First-principles data

## sapphire (aluminum(III) oxide), selenium at the oxygen position (Se_O), charge +1, spin 1/2, about C2 symmetry, nucleus: Se with 4 Al at 2.18 to 2.33 Å, part of the defect and with the most spin
HSE results
remark: this charge is never the stable one; the isotropic part lacks core polarization; in a test radical the isotropic part was over 25% off the all-electron value
⁷⁷Se A-tensor principal component of least magnitude: -353 MHz
intermediate-magnitude principal value of the ⁷⁷Se hyperfine tensor: -357 MHz
⁷⁷Se A-tensor principal component of greatest magnitude: 804 MHz